{"compound": "Sc5AlN6", "space_group": "P2/m, #10", "system": "-2% [001] uniaxial strain", "method": "PBEsol", "strain energy per atom [meV per atom]": 5.615, "σ_uniaxial (tensile > 0) [GPa]": -8.207}
{"compound": "thallium monoiodide", "system": "2D sheet, biaxial strain ε_∥ = +1.5%", "method": "LDA", "strain energy per atom [meV per atom]": 3.009, "average in-plane stress σ_2D (+ tensile, − compressive) [N/m]": 0.545}
{"compound": "ordered Mg0.5Zn0.5O", "space_group": "Pm, #6", "system": "[001], [010] shear strain component = +1.5%", "method": "rigid-ion Morse (force field)", "strain energy per atom [meV per atom]": 0.245, "shear component of the stress tensor [GPa]": 0.440}
{"compound": "β-plumbous fluoride", "system": "+3% biaxial strain parallel to (111)", "method": "PBEsol", "strain energy per atom [meV per atom]": 8.638, "average in-plane stress (tensile positive) [GPa]": 2.696}